DFT results

When Tc on Zr's site in monoclinic ZrO2 (space group P21/c) (charge +2, spin 1/2, about C1 symmetry, nucleus: Zr with 7 O at 2.04 to 2.27 Å, 3.44 Å from the atom with the most spin) is calculated with PBEsol on HSE06 geometries (remark: hardly checked against measurements for such a metal; the isotropic part lacks core polarization), the axial ⁹¹Zr hyperfine coupling b (A∥ = a + 2b) is -2.21 MHz.
We ran DFT-HSE06 on a Si dangling bond (backed by two Si and one Ge) with added SH near the interface of SiO2 on Si0.5Ge0.5(001) strained to Si (in the Si0.5Ge0.5, 0.8 Å away from interface 2) (remark: one site in one model; its depth differs with its charge) and found that its net spin moment (charge state 0) is 0.00 μB.
When a C atom (in C4H10AlO; bonded to 3 H and Al) of the adsorbed product of the step O-H* + AlMe2(OiPr) → O-AlMe(OiPr)* + CH4 on Ge(100)-(2×1) with every dimer capped by one OH and one H, the OH groups aligned on one side of the row (at a coverage of 0.78/nm²) is calculated with HSE06 ΔSCF on r²SCAN+rVV10 geometries (remark: not checked against measurements; the product may have lower forms), the core-level C 1s binding-energy shift (relative to C bonded to 3 H and Al in gaseous AlMe2(OiPr)) is -1.48 eV.
When a Si atom (bonded to 3 N at 1.73 to 1.77 Å and 1 Si at 2.38 Å; 1.4 Å from the defect's centre; 5.7 Å into the amorphous Si3N4 from the interface at the N face (000-1) of GaN) at an N vacancy (charge +1; 5.3 Å into the amorphous Si3N4 from the interface at the N face (000-1) of GaN) in a stack of Si3N4 on the polar faces of GaN is calculated with HSE06 ΔSCF (remark: atoms' shifts narrowly missed their lab check; one small model of the interface; includes a wider rearrangement of the stack; atoms move off their sites; a bond of the stack has broken; the frozen core made Si's shifts 12% too large in test molecules), the core-level Si 2p binding-energy shift (relative to the mean line inside the amorphous Si3N4 without the defect) is -0.61 eV.